Calculated properties

| Compound | Symmetry | Method | Result |
|---|---|---|---|
| rhombohedral Ir<sub>5</sub>Sr<sub>6</sub>O<sub>15</sub> | R32 | DFT-r2SCAN | electrons per atom (filled shells, Ir 5d) 6.9; band centre from the valence band top (filled shells, Ir 5d) -3.64 eV; electrons per atom (filled shells, O 2p) 5.0; band centre from the valence band top (filled shells, O 2p) -4.44 eV |
| RbK2Ag3Bi2 | R-3m | r2SCAN+rVV10 | electrons per atom (filled shells, Rb 4p) 6.0; band centre from the valence band top (filled shells, Rb 4p) -11.81 eV; electrons per atom (filled shells, K 3p) 6.0; band centre from the valence band top (filled shells, K 3p) -14.41 eV; electrons per atom (filled shells, Ag 4d) 9.9; band centre from the valence band top (filled shells, Ag 4d) -3.96 eV |